Simulation summary

Within DFT (r2SCAN), NbNiSi in Pnma, #62 is found to have a total magnetic moment per atom of 0.00 μB per atom.

Hg₃TeSe₂ in Cc, #9 was studied in DFT (r2SCAN), where its total magnetic moment per atom equals 0.00 μB per atom.

Within DFT (r2SCAN), Ba₃P₆O₆N₈ in P3̄, #147 is found to have a total magnetic moment per atom of 0.00 μB per atom.

Within r²SCAN+U, Ca₃BeCo₁₆O₃₂ in P1, #1 is found to have a total magnetic moment per atom of 0.00 μB per atom.